Simulation summary

- Co4Pt3Rh [#12]: r²SCAN states at the Fermi level per eV per atom of its element (Co 3d) 0.66, states at the Fermi level per eV per atom of its element (Rh 4d) 0.84, states at the Fermi level per eV per atom of its element (Pt 5d) 0.44
- CoFeRuV [#47]: r²SCAN states at the Fermi level per eV per atom of its element (V 3d) 1.08, states at the Fermi level per eV per atom of its element (Fe 3d) 0.47, states at the Fermi level per eV per atom of its element (Co 3d) 0.23, states at the Fermi level per eV per atom of its element (Ru 4d) 0.43
- Ce2PbRu2 [#65]: r²SCAN states at the Fermi level per eV per atom of its element (Ce 5d) 0.47, states at the Fermi level per eV per atom of its element (Ce 4f) 0.66, states at the Fermi level per eV per atom of its element (Ru 4d) 0.24, states at the Fermi level per eV per atom of its element (Pb 6s) 0.007, states at the Fermi level per eV per atom of its element (Pb 6p) 0.41
- Bi5La6Se [#12]: r2SCAN+rVV10 states at the Fermi level per eV per atom of its element (La 5d) 0.36, states at the Fermi level per eV per atom of its element (La 4f) 0.050, states at the Fermi level per eV per atom of its element (Bi 6s) 0.001, states at the Fermi level per eV per atom of its element (Bi 6p) 0.063, states at the Fermi level per eV per atom of its element (Se 4p) 0.028
- Ge2Te3 [#166]: r2SCAN+rVV10 states at the Fermi level per eV per atom of its element (Ge 4s) 0.27, states at the Fermi level per eV per atom of its element (Ge 4p) 0.085, states at the Fermi level per eV per atom of its element (Te 5s) 0.008, states at the Fermi level per eV per atom of its element (Te 5p) 0.60
- AsBaPPd2 [#139]: r²SCAN states at the Fermi level per eV per atom of its element (Ba 5d) 0.22, states at the Fermi level per eV per atom of its element (Pd 4d) 0.24, states at the Fermi level per eV per atom of its element (As 4s) 0.017, states at the Fermi level per eV per atom of its element (As 4p) 0.36, states at the Fermi level per eV per atom of its element (P 3p) 0.38
- Pt2CuAl [P4/mmm]: r²SCAN states at the Fermi level per eV per atom of its element (Pt 5d) 0.16, states at the Fermi level per eV per atom of its element (Cu 3d) 0.076, states at the Fermi level per eV per atom of its element (Al 3p) 0.14
- Ag5Ga2Zn [#71]: r²SCAN states at the Fermi level per eV per atom of its element (Ag 4d) 0.051, states at the Fermi level per eV per atom of its element (Zn 3d) 0.005, states at the Fermi level per eV per atom of its element (Ga 4s) 0.10, states at the Fermi level per eV per atom of its element (Ga 4p) 0.48
- Co3GaY2 [#194]: r²SCAN states at the Fermi level per eV per atom of its element (Y 4d) 0.33, states at the Fermi level per eV per atom of its element (Co 3d) 0.52, states at the Fermi level per eV per atom of its element (Ga 4s) 0.010, states at the Fermi level per eV per atom of its element (Ga 4p) 0.41
- Ag4AlBa2Zn3 [#115]: r²SCAN states at the Fermi level per eV per atom of its element (Ba 5d) 0.70, states at the Fermi level per eV per atom of its element (Ag 4d) 0.035, states at the Fermi level per eV per atom of its element (Zn 3d) 0.005, states at the Fermi level per eV per atom of its element (Al 3p) 0.91
- CrCuO6Te [#102]: r2SCAN+U states at the Fermi level per eV per atom of its element (Cu 3d) 0.47, states at the Fermi level per eV per atom of its element (Cr 3d) 0.51, states at the Fermi level per eV per atom of its element (Te 5s) 0.011, states at the Fermi level per eV per atom of its element (Te 5p) 0.010, states at the Fermi level per eV per atom of its element (O 2p) 0.14
- Fe5TiZr4 [#123]: r²SCAN states at the Fermi level per eV per atom of its element (Zr 4d) 0.44, states at the Fermi level per eV per atom of its element (Ti 3d) 0.68, states at the Fermi level per eV per atom of its element (Fe 3d) 0.94